compound	case	theory	remark	Ge 3d5/2 BE (vs. E_vac of the adsorbate-free surface, one-point calibration to experiment) [eV]	Ge 3d5/2 binding energy shift relative to the substrate peak [eV]
Si0.5Ge0.5(100)-2×1 with 1 ML of Cl (one on every dimer atom)	surface Ge atom (bonded to 3 Ge, and to O of the adsorbate; 3.3 Å below the adsorbate-free surface's top heavy atom) beside reacted O3 (split into 2 × O (on Si) and O (on Ge and Si)), at a coverage of 0.82/nm²	HSE06 ΔSCF on r2SCAN+rVV10 geometries	one random arrangement of the alloy; a 3p hole stands in for the 3d one; other products may be lower	35.63	0.52